compound, space group, case, theory, remark, result
BrCl₂Na, P6₃/mmc, -, PBEsol+D4, -, mean electronic relative permittivity 3.302; long-wavelength refractive index (mean over directions) 1.817; birefringence (extraordinary less ordinary index) 0.795
NaLiNb₂O₆ (sodium lithium niobium oxide), R3, -, r2SCAN+D3(BJ)-ATM, -, mean electronic relative permittivity 3.964; long-wavelength refractive index (mean over directions) 1.991; birefringence (extraordinary less ordinary index) -0.388
GaO₆PS, P312, -, r2SCAN+D3(BJ), doubtful, mean electronic relative permittivity 6.711; long-wavelength refractive index (mean over directions) 2.591
AlAs₅GaIn₂Sb, Cm, -, DFT-r2SCAN, doubtful, mean electronic relative permittivity 15.10; long-wavelength refractive index (mean over directions) 3.886
Br₂Li₄NNa, R3̄m, -, r2SCAN+D4, -, mean electronic relative permittivity 3.558; long-wavelength refractive index (mean over directions) 1.886; birefringence (extraordinary less ordinary index) 0.001
orthorhombic MgSiN2, Pna21, +1.2% uniaxial strain along [100], r2SCAN+D3(BJ), -, mean electronic relative permittivity 4.078; long-wavelength refractive index (mean over directions) 2.019
Na₄PdPtSe₄ (sodium palladium platinum selenide), Cm, -, GAM, doubtful, mean electronic relative permittivity 7.848; long-wavelength refractive index (mean over directions) 2.801
CaSe₂SnSr₂Te₂, P2/m, +3.6% shear strain between [001] and [010], DFT-PBEsol, -, mean electronic relative permittivity 7.944; long-wavelength refractive index (mean over directions) 2.818
Rb2HOBr, P21/m, -, DFT-r2SCAN, -, mean electronic relative permittivity 2.413; long-wavelength refractive index (mean over directions) 1.553
AlBO₄Zn, I4̄, -, r2SCAN+D3(BJ)-ATM, -, mean electronic relative permittivity 2.979; long-wavelength refractive index (mean over directions) 1.726; birefringence (extraordinary less ordinary index) -0.006
Tl6WO12, R-3, on the lattice of Sc6WO12, DFT-PBEsol, doubtful, mean electronic relative permittivity 6.722; long-wavelength refractive index (mean over directions) 2.593
Sc₃CuO₆ (scandium copper oxide), P1̄, +1.5% biaxial strain in the (010) plane, DFT-PBEsol, doubtful, mean electronic relative permittivity 7.117; long-wavelength refractive index (mean over directions) 2.668
Bi₂Se₅ (bismuth selenide), Fdd2, -, DFT-r2SCAN, doubtful, mean electronic relative permittivity 8.757; long-wavelength refractive index (mean over directions) 2.959
CaAg₂Se₂ (calcium silver selenide), P3̄m1, on the lattice of SrAg2Se2, DFT-r2SCAN, doubtful, mean electronic relative permittivity 7.164; long-wavelength refractive index (mean over directions) 2.676
NaP₃ (sodium phosphide), I4/mcm, -, r2SCAN+D3(BJ)-ATM, doubtful, mean electronic relative permittivity 8.887; long-wavelength refractive index (mean over directions) 2.981
AgInSe₄Si, I4̄, -, DFT-PBEsol, doubtful, mean electronic relative permittivity 8.695; mean lattice thermal conductivity at 300 K 2.370 W/(m K); lattice thermal conductivity across the c axis at 300 K 2.425 W/(m K); lattice thermal conductivity along the c axis at 300 K 2.259 W/(m K); mean lattice thermal conductivity at 300 K with a single isotope of each element 2.395 W/(m K); long-wavelength refractive index (mean over directions) 2.949
Ba3Sc4O9, R-3, -, r2SCAN+D3(BJ)-ATM, -, mean electronic relative permittivity 4.325; long-wavelength refractive index (mean over directions) 2.080; birefringence (extraordinary less ordinary index) 0.056
AsBaLuO₆Sr, F4̄3m, -, BLYP, -, mean electronic relative permittivity 4.355; long-wavelength refractive index (mean over directions) 2.087; birefringence (extraordinary less ordinary index) 0.000
Ag₂S₃Si, Cc, -, r2SCAN+D3(BJ)-ATM, -, mean electronic relative permittivity 6.228; long-wavelength refractive index (mean over directions) 2.496
C₂CsGaS₆, R3̄, -, DFT-r2SCAN, doubtful, mean electronic relative permittivity 5.304; long-wavelength refractive index (mean over directions) 2.303
In2AlGaS2TeSe, Pm, -, DFT-PBEsol, -, mean electronic relative permittivity 11.36; long-wavelength refractive index (mean over directions) 3.371
Sr₃CaO₄ (strontium calcium oxide), P4̄3m, -, DFT-r2SCAN, -, mean electronic relative permittivity 3.147; long-wavelength refractive index (mean over directions) 1.774; birefringence (extraordinary less ordinary index) 0.000
calcium trisulfide, Aea2, -, SOGGA, doubtful, mean electronic relative permittivity 6.964; long-wavelength refractive index (mean over directions) 2.639
rubidium hydride, P6₃/mmc, -, DFT-PBEsol, -, mean electronic relative permittivity 2.984; long-wavelength refractive index (mean over directions) 1.727; birefringence (extraordinary less ordinary index) 0.030